Simulation summary

gaseous Ni(O)H⁻, anion of: hydridooxonickel
functional: ωB97M-V//ωB97X-D3(BJ)
ground-state 2S + 1 value: 3

surface dissociation step AlH₃Cl* + * → AlH₂Cl* + H* on Al/Ir-terminated IrAl(110)
functional: harmonic transition-state theory on RPBE//rev-vdW-DF2
remark: a bond is so stretched that an adsorbate may be little more than its pieces; the barrier may be too low, as DFT didn't follow the whole path
200 °C forward rate constant, log10(k/s⁻¹): 12.3
300 °C forward rate constant, log10(k/s⁻¹): 12.4
400 °C forward rate constant, log10(k/s⁻¹): 12.5
log10 of the site-normalized backward rate constant in s⁻¹ at unit coverages, 300 °C: 4.9

α-quartz GeO₂ (space group P3₁21), Na interstitial defect (Naᵢ), with the pure elements as reservoirs
functional: rev-vdW-DF2 with HSE06 band edges
remark: a lower state may be missing; not checked against measurements
formation energy ΔEf with the Fermi level at the center of the bandgap: -2.47 eV
defect charge state q (EF at midgap): 1 e

TiN(100) (bare) versus OH-terminated a-SiO₂ at 4.1 per nm², initial uptake of bis(cyclopentadienyl)ruthenium after the inhibitor acetylacetone (enol) (100 Pa; a full layer wherever it stays), precursor at 10 Pa
functional: transition-state theory on r2SCAN+rVV10 (no better than guessing on published processes)
remark: this method missed its lab check on sticking probabilities; first steps on ideal surfaces, not a film's selectivity; one patch of a glass that a learned potential made; the slab has a lower form; this approach missed its lab check on selectivity; uptake on TiN(100) may be too low
orders of magnitude in uptake-rate ratio, TiN(100) over SiO₂, at 150 °C: -43.4
orders of magnitude in uptake-rate ratio, TiN(100) over SiO₂, at 250 °C: -35.9
orders of magnitude in uptake-rate ratio, TiN(100) over SiO₂, at 350 °C: -30.7

transition state for the gas-phase ligand-exchange reaction SnCl₄ + Si₂H₆ → SnHCl₃ + SiH₃SiH₂Cl, singlet path
functional: ωB97X-D3(BJ)
bond-forming Si···Cl distance: 2.43 angstrom
Mayer bond order of the forming Si-Cl bond: 0.55

hexagonal ScRhGe (space group P-62m), r2SCAN structure
functional: r2SCAN + spin-orbit coupling + Boltzmann transport with a constant mean free path
remark: not checked against measurements
Δρ⊥/ρ0 (orbital, averaged over three axes, Bλ = 100 T·nm): 2.0 %
Δρ⊥/ρ0 (orbital, averaged over three axes, Bλ = 1000 T·nm): 68 %
orbital Δρ∥/ρ0 averaged over three axes at Bℓ = 100 T·nm: 1.1 %
orbital Δρ∥/ρ0 averaged over three axes at Bℓ = 1000 T·nm: 29 %

RuO₄/β-Si₃N₄(0001) with 6.0 OH and 6.0 NH per nm², coverage 0.67 per nm², intact
functional: RPA+rSE@PBEsol//r2SCAN+rVV10
remark: not checked against measurements; the surface is metastable, as it has a lower form
adsorbate binding energy Eb (more negative = stronger binding): -0.46 eV

hydroxylated monoclinic ZrO2(-111), with 4.5 bridging OH per nm², surface Zr atom (bonded to 6 O, and to Cl of the adsorbate; 1.5 Å below the adsorbate-free surface's top heavy atom) beside reacted SiMe3Cl (split into C3H9Si (on O) and Cl (on Zr)), coverage 0.75 per nm²
functional: HSE06 ΔSCF on r2SCAN+rVV10 geometries
remark: its lab check passed, but had no case like this; its calibration, in a metal, may not carry over; other products may be lower; less sure for a transition metal in a compound
Zr 3d5/2 XPS peak position on a binding-energy scale zeroed at the adsorbate-free surface's vacuum level and calibrated with one measured line: 185.84 eV

Cl-terminated Si(100)-(2×1) (one Cl per dimer atom), etch step (*Si)2(*SiCl)SnCl + Cl2(g) → (*Si)(*SiCl)SnCl2 + *SiCl (Cl2 breaking the Sn-Si back bond; Sn in place of the reacting Si atom), 1.18 nm² cell
functional: RPBE//r2SCAN+rVV10
remark: r2SCAN+rVV10 missed its lab check on barriers; a higher saddle may lie on the way; a lower path may exist
activation energy from the adsorbed state: 1.12 eV
relative TS energy (separated reactants = 0): 1.21 eV
activation energy of the reverse reaction: 1.50 eV
overall barrier height (largest energy of any state relative to any preceding state): 1.24 eV

pristine ruthenium (0001) substrate, P atom (bonded to 3 H, and to Ru of the surface) of intact adsorbed PH3, coverage 0.99 per nm²
functional: RPBE ΔSCF on r2SCAN+rVV10 geometries
remark: its lab check passed, but had no case like this; at best metastable, as a reacted form is lower
P 2p3/2 BE (vs. EF, one-point calibration to experiment): 130.63 eV

m-HfO₂, Cu interstitial defect (Cuᵢ), net spin 1 μB at charge +2 and 0 μB at charge +1
functional: HISS
generalized coordinate change ΔQ, charge states +2/+1: 8.52 amu^½ Å
max. atomic displacement, +2/+1: 0.93 angstrom

the reaction AlBrI* → AlBr* + I* on Al/Sc-terminated Al3Sc(111)
functional: harmonic transition-state theory on rev-vdW-DF2
remark: this method missed its lab check on barriers
200 °C forward rate constant, log10(k/s⁻¹): 12.1
300 °C forward rate constant, log10(k/s⁻¹): 12.2
400 °C forward rate constant, log10(k/s⁻¹): 12.2
log10 of the site-normalized backward rate constant in s⁻¹ at unit coverages, 300 °C: 10.3